DFT results

compound, space group, theory, calculated band gap [eV]
(HF)4(ClF), P1, HSE06, 4.5
monoclinic Si2TeSe3, C2, HSE06, 2.7